First-principles data

Al2Se2Te (space group I41md, no. 109), -4.5% uniaxial strain along [100]
functional: PBEsol
ε(0): 8.9

Ti2Al (space group P63/mmc, no. 194)
functional: HSE06
volume per atom: 16.3 Å³ per atom

Na2CuAsS4 (space group I-42m, no. 121)
functional: r²SCAN
m_e*: 0.53 mₑ

Sr6SiGeO2 (space group Imm2)
functional: HSE06
average distance between Ge and its 12 nearest neighbours: 3.575 Å

anatase TiO2 (space group I41/amd), +1.6% uniaxial strain along [001]
functional: HSE06
calculated band-gap energy: 3.77 eV
expt.: unstrained TiO2 (anatase, I41/amd): band gap 3.2 eV (bulk)

strontium hafnate (space group R-3, no. 148), +2% biaxial strain in the (0001) plane
functional: PET-OMAD-S (machine-learned potential)
ΔE vs. the undeformed cell: 10.38 meV/atom
mean in-plane stress (negative in compression): 5.736 GPa

BaIn2PbCl6 (space group R3, no. 146)
functional: DD-RSH-CAM
calculated band-gap energy: 4.77 eV

HgMg2S3 (space group Cm)
functional: PBEsol
volume per atom: 23.5 Å³ per atom